Calculated properties

formula, case, theory, net unpaired spin on all carbon atoms combined [electrons], net unpaired spin on all oxygen atoms combined [electrons], net unpaired spin on all silicon atoms combined [electrons]
3C-SiC, "carbon–oxygen complex (C_Si–O_C), 3C polytype, q = +1, S = 1/2, near-C3v symmetry", HSE06, 0.59, 0.01, 0.39